Simulation summary

| Compound | System | Method | Remark | Result |
|---|---|---|---|---|
| amorphous InGaZnO4 | Ga atom (bonded to 5 O at 1.84 to 2.16 Å), defect-free, quenched sample 6 | r²SCAN | such values missed their lab check; a learned potential made the glass | ⁷¹Ga quadrupolar coupling constant C_Q -23.1 MHz; EFG asymmetry parameter η 0.43 |
| amorphous Ga2O3 | Ga atom (bonded to 4 O; to 5 O without the defect; 3.02 Å from the defect) at an O vacancy holding one H (charge +1; as H on metal; the missing O was bonded to 3 Ga; nearest metals Ga at 1.7 Å, Ga at 1.8 Å, Ga at 2.4 Å, Ga at 3.0 Å and Ga at 3.1 Å) | HSE06 on r2SCAN geometries | such values missed their lab check; a learned potential made the glass; includes a lasting rearrangement of the glass | ⁷¹Ga quadrupolar coupling constant C_Q 23.1 MHz |
| amorphous In-Ga-Zn-O (In:Ga:Zn = 1:3:2) | Ga atom (bonded to 4 O; 3.97 Å from the defect) at interstitial H (charge -1; as H on metal; nearest metals Zn at 1.6 Å, Ga at 2.2 Å, Zn at 2.7 Å, Ga at 2.9 Å and In at 3.0 Å) | LAK on r2SCAN geometries | such values missed their lab check; a learned potential made the glass; usually not the lowest form at this charge | ⁷¹Ga quadrupolar coupling constant C_Q -20.8 MHz |
| amorphous In-Ga-Zn-O (In:Ga:Zn = 1:1:2) | Ga atom (bonded to 5 O at 1.93 to 1.99 Å), defect-free quenched configuration #6 | r2SCAN with semicore states | such values missed their lab check; a learned potential made the glass | ⁷¹Ga quadrupolar coupling constant C_Q 12.8 MHz |